* hafnium oxide (HfO2) [Pca21, No. 29], Ti-F pair (TiHf–FO), charge 0, spin 1/2, on the O site with 3 Hf at a mean 2.10 Å, about C1 symmetry, nucleus: Ti with 6 O at 2.04 to 2.39 Å and 1 F at 2.15 Å, part of the defect and with the most spin: hybrid DFT (HSE06) (remark: the electron may be partly the host's own) spin density integrated over the atom's Voronoi cell 0.911 electrons, PAW-sphere s spin population of the atom 0.005 electrons, N_p↑ − N_p↓ in the atom's PAW sphere 0.006 electrons, d-orbital spin population in the atom's PAW sphere 0.882 electrons
* monoclinic zirconia, N-C pair (NO–CO), charge 0, spin 1/2, on the O site with 4 Zr at a mean 2.21 Å and the O site with 3 Zr at a mean 2.09 Å, about C1 symmetry, nucleus: Zr with 6 O at 2.07 to 2.31 Å and 1 C at 2.41 Å, 3.69 Å from the atom with the most spin: DD-PBE0 on HSE06 geometries (remark: this charge is never the stable one) spin density integrated over the atom's Voronoi cell 0.067 electrons
* 4H-silicon carbide, Rh on the Si site (RhSi), 4H polytype, charge -1, spin 1, on the hexagonal site of Si, about Cs symmetry, nucleus: C with 4 Si at 1.87 to 1.89 Å, 4.77 Å from the atom with the most spin, mean of 2 alike: r2SCAN on HSE06 geometries (remark: the ground state is unsure) spin density integrated over the atom's Voronoi cell 0.017 electrons
* diamond (carbon), Sn–vacancy pair (VC–SnC), charge -1, spin 1/2, about C2h symmetry, nucleus: Sn with 6 C at 2.08 to 2.09 Å, part of the defect, 2.09 Å from the atom with the most spin: DD-PBE0 on HSE06 geometries spin density integrated over the atom's Voronoi cell 0.007 electrons